Au5GeBi2 (Cm, monoclinic) by r2SCAN => average partial charge on gold by Bader partitioning -0.36 e, average partial charge on germanium by Bader partitioning 0.55 e, average partial charge on bismuth by Bader partitioning 0.62 e
AgGa5Se8 (C2, monoclinic) by r2SCAN => stiffness coefficient c44 30.4 GPa, stiffness coefficient c55 14.9 GPa, stiffness coefficient c66 32.2 GPa, stiffness coefficient c15 0.6 GPa, stiffness coefficient c25 0.3 GPa, stiffness coefficient c35 -0.1 GPa
Mn4Se3S2 (C2/m) by r2SCAN => E_f -0.88 eV/atom
La3IrPd2 (Cmmm) by r2SCAN => CIE L* 77, a* coordinate in CIELAB color space -3, CIELAB b* 3, chroma C* 4
Mg3Ru (Pmmn, orthorhombic) by r2SCAN => unscreened free-electron (Drude) plasma energy 2.91 eV, smallest eigenvalue of the unscreened plasma frequency tensor 2.62 eV, position of the lowest plasmon resonance 13.83 eV, −ε′/ε″ (633 nm) 0.10, solar absorptivity of the opaque material 42 %, fraction of daylight transmitted by a 10-nm-thick film 24 %
Sr2Ni2Zn15 (R-3m, rhombohedral) by r2SCAN => absorptive part of the interband relative permittivity at 0.5 eV 153, absorptive part of the interband relative permittivity at 0.75 eV 80, absorptive part of the interband relative permittivity at 1 eV 48, absorptive part of the interband relative permittivity at 1.25 eV 35, absorptive part of the interband relative permittivity at 1.5 eV 27, absorptive part of the interband relative permittivity at 2 eV 21
Na2ZrS3 (C2/m) by r2SCAN shifted to the HSE06 gap => photon energy at which the direct absorption coefficient reaches 1 μm⁻¹ 3.14 eV, calculated absorption edge offset above Eg 0.43 eV, photon energy at which the direct absorption coefficient reaches 10 μm⁻¹ 3.25 eV, coefficient of direct absorption for 589 nm light 0.00 per μm, ideal solar cell efficiency η (thickness L = 0.5 μm, direct absorption) 2.9 %
LiAlH4 (I41/a) by r2SCAN+rVV10 shifted to the HSE06 gap => photon energy at which the direct absorption coefficient reaches 1 μm⁻¹ 5.48 eV, calculated absorption edge offset above Eg 0.45 eV, photon energy at which the direct absorption coefficient reaches 10 μm⁻¹ 5.77 eV, coefficient of direct absorption for 589 nm light 0.00 per μm, ideal solar cell efficiency η (thickness L = 0.5 μm, direct absorption) 0.0 %
LaMgAu2Zn (I-4m2, tetragonal) by r2SCAN => average partial charge on lanthanum by Bader partitioning 1.65 e, average partial charge on magnesium by Bader partitioning 1.54 e, average partial charge on gold by Bader partitioning -1.60 e, average partial charge on zinc by Bader partitioning 0.00 e
Ba3Si6O12N2 (P-3, trigonal) by r2SCAN => elastic shear modulus 47.4 GPa, E 118 GPa, Poisson ratio 0.25, ρ 4.18 g/cm³, bulk modulus −V(∂P/∂V) 75.4 GPa, A^U 1.0
La2ScPt3Sn4 (P-4m2, tetragonal) by r2SCAN => E_f -0.97 eV/atom
Y4SiSeS2 (P2/m, monoclinic) by r2SCAN => absorptive part ε2 of the interband dielectric function averaged from 800 to 2500 nm 6.9
CePmO2Te (I4mm, tetragonal) by r2SCAN => n-type DOS effective mass 1.3 m_0, effective density of states in the conduction band at 300 K 3.7e+19 per cm³, spacing of the two lowest conduction bands in the spin channel of the CBM 0.22 eV, energy separation to the opposite-spin conduction band minimum 0.36 eV, effective mass of a hole (m*h) 22 m_0, m*_DOS,h 13 m_0
Ba6Sb2PN (P2_1/c, monoclinic) by r2SCAN => non-SOC r2SCAN band gap 0.93 eV
quadruple perovskite YCu3Fe4O12 (Im-3, cubic) by HSE06 => calculated minimum direct band gap 2.07 eV
SrVRuAs2 (I-4m2, tetragonal) by r2SCAN => average Bader volume of Sr 19.2 Å^3, average Bader volume of V 11.2 Å^3, average Bader volume of Ru 20.0 Å^3, average Bader volume of As 25.5 Å^3